Computed values

Compound, Symmetry, Case, Method, Remark, Debye characteristic temperature from elastic data [K]
rhombohedral scandium(III) selenide, R-3c, -, DFT (PBEsol), -, 294.1
monoclinic Rb2BaThS4, P2/m, -, DFT (PBEsol), -, 223.3
hexagonal ordered Sn0.25Si0.75, P-6m2, -, DFT (PBEsol), -, 382.5
orthorhombic ordered Sn0.5Ge0.5O2, Cmmm, -, DFT (PBEsol), -, 602.0
rhombohedral RuTi, R-3m, -, DFT (r2SCAN), -, 503.3
cubic VMo3, Fm-3m, -, DFT (PBEsol), -, 468.0
cubic Zr4C3O, Pm-3m, -, MACE-MPA-0 (machine-learned potential), -, 678.1
BaZnBiH, P3m1, -, DFT (PBEsol), -, 231.1
monoclinic SrCaAl2Si2O8F2, C2, -, SevenNet-0+D3(BJ) (machine-learned potential), -, 585.6
monoclinic lanthanum hafnate, C2/m, -, DFT (PBEsol), -, 254.6
MgZrPtAg, F-43m, -, DFT (PBEsol), -, 252.8
rhombohedral TeSO6, R-3, -, DFT-LDA, -, 794.1
rhombohedral SrCuGe2, R-3m, -, DFT (PBEsol), -, 259.6
rhombohedral La2CuZn, R3m, -, rVV10, -, 191.6
trigonal HfNbN2, P-3m1, 2/2 superlattice, DFT (PBEsol), -, 580.8
orthorhombic MoAlO4, Cmmm, -, DFT (PBEsol), -, 794.4
orthorhombic Cs4Cu2AuAg, Pmm2, -, MACE-MPA-0 (machine-learned potential), -, 104.1
tetragonal TaRh2Zn, I4/mmm, -, hybrid DFT (HSE06), -, 376.7
FrBe2BO3F2, R32, -, DFT (PBEsol), -, 384.6
orthorhombic Hf2TiAlC4, Pmmm, -, DFT (PBEsol), -, 600.8
tetragonal MgIn2GeN4, I-42m, -, DFT (PBEsol), -, 465.6
rhombohedral RbKBaSrI6, R3, -, MACE-MPA-0 (machine-learned potential), -, 95.65
arsenopyrite-type RuSbS, -, -, DFT (r2SCAN), -, 444.4
CrMn2Ru, Fm-3m, -, DFT (PBEsol), doubtful, 406.9